DFT results

## fcc nickel
LDA results
elastic constant C12: 206.7 GPa
elastic constant C44: 156.6 GPa
maximum spin magnetic moment on a single atom: 0.660 Bohr magnetons
experimental value: C12 = 154.9 GPa (fcc, 298 K), C44 = 118 GPa (fcc, single crystal, 298 K), ordered moment = 0.6 μB (fcc, for Ni, 0 K, neutron diffraction)